DFT results

CH3 on O-precovered Ru(0001) (5.9 O/nm²), 1.02 nm² cell by rev-vdW-DF2 -> shortest bond from adsorbate C to surface Ru 2.22 Å, longest C-H bond length within the adsorbate 1.14 Å
CH3 adsorbed on Ru/Si-terminated CsCl-type RuSi(110) precovered with 3.1 PF3 per nm², 0.97 nm² cell by rev-vdW-DF2 -> shortest bond from adsorbate C to surface Ru 2.20 Å, longest C-H bond length within the adsorbate 1.10 Å